We ran r2SCAN on MnFe₄Ga (P-1) and found that its total magnetic moment per atom is 2.31 μ_B/atom.
We ran the study of doping limits (r2SCAN+rVV10, against HSE06's band edges) on ordered Hg₀.₂₅Zn₀.₇₅S (Pmn2₁) and found that its upper limit of the Fermi level under n-type doping, measured down from the CBM is 0.326 eV and its VBM-referenced Fermi energy at the hole-doping limit is -0.25 eV.
When Pd3AuGa4 (R3) is calculated with r2SCAN, the enthalpy of formation is -0.53 eV per atom.
We ran r2SCAN+U on Ni₈InB₁₅O₃₂ (P1) and found that its maximum local magnetic moment is 1.73 μ_B, its magnetic polarization J is 0.00 T and its E(lowest non-FM order) − E(FM) is -6 meV per magnetic atom.
When Ti4CN3 (R-3m) is calculated with r2SCAN, the shear modulus G is 205 GPa and the tensile modulus is 498 GPa.
When pinchite (Hg₅O₄Cl₂) is calculated with DD-r2SCANH with spin-orbit coupling, the computed VBM–CBM gap is 1.85 eV.
We ran r2SCAN on the (2 0 1) surface plane of LiSr₂Ge₂ (P4/mbm) and found that its molecular NH₃ adsorption energy (DFT, r2SCAN) is -0.71 eV.
When Fe₃Ni₂₀B₆ (Fm-3m) is calculated with r2SCAN, the computed VBM–CBM gap is 0.00 eV.
When the (20-21) surface plane of Sc₃GeN₂ (P6₃/mmc) is calculated with r2SCAN+rVV10, the E_surf is 1.76 J m-2.
We ran r2SCAN+rVV10 on BiMgScSe₄ (P2/m) and found that its shear modulus G is 33 GPa and its tensile modulus is 83 GPa.
We ran r2SCAN on the (1 0 3) surface plane of chalcopyrite MgSnP₂ and found that its E_surf is 0.86 J m-2.
We ran r2SCAN on Zr8C4N3 (R-3m) and found that its shear modulus G is 153 GPa and its tensile modulus is 372 GPa.
When KLi₃Al₄Se₆ (C2/m) is calculated with HSE06, the computed VBM–CBM gap is 2.27 eV.
When the (10-12) surface plane of SmAuPb (P6₃mc) is calculated with r2SCAN, the E_surf is 0.92 J m-2.
When the (1 3 0) surface plane of CsTmHgS₃ (Cmcm) is calculated with HSE06, as a correction to r2SCAN+rVV10 (remark: 4f levels left out), the HSE06-calculated ionization energy (IE) is 5.39 eV and the depth of the HSE06 conduction band minimum below the vacuum level is 2.33 eV.
We ran HSE06 on CdGe₂O₅ (P-1) and found that its computed smallest direct gap is 3.77 eV.
We ran r2SCAN+U on ilmenite-type MnTiO₃ and found that its ΔG(*OH) is 0.87 eV, its oxygen evolution overpotential η is 0.53 V, its ΔG(OH* → O*) is 1.76 eV and its absolute difference between 1.6 eV and the free energy change of the OH-to-O step is 0.16 eV.
We ran PBEsol on the (2 2 1) surface plane of Ti₆ZnSb (Pm-3) and found that its E_vac − EF is 3.81 eV.
When Sr3Fe3TaSi2O14 (P321) is calculated with r2SCAN (remark: the magnetic order is undecided), the maximum local magnetic moment is 3.72 μ_B, the magnetic polarization J is 0.19 T and the E(lowest non-FM order) − E(FM) is -32 meV per magnetic atom.
When Y3AsS2 (P-3m1) is calculated with r2SCAN, the mass per unit volume is 5.04 g/cc, the signed distance to the hull of all other phases (positive above) is 9 meV atom⁻¹, the cohesive energy is 5.65 eV per atom and the DOS at the Fermi level is 0.35 per eV per atom.
When Pd₂TlTe (P-6m2) (elements: metals) is calculated with r2SCAN+rVV10, the formation energy E_f of the most favorable swap defect between two different elements is -0.41 eV.
We ran band alignment in G0W0 (on r2SCAN's bands) on the (1 1 0) surface plane of Li₂O (Fm-3m) and found that its ionization energy (G0W0) is 6.93 eV and its electron affinity χ at the G_0W_0 level is -1.27 eV.
When La₃Sb₂S (P-3m1) is calculated with r2SCAN+rVV10, for its lowest face, the surface energy is 0.68 J m-2 and the Φ is 3.17 eV.
When MgPd₂ (Fd-3m) is calculated with r2SCAN, the total magnetic moment per atom is 0.00 μ_B/atom.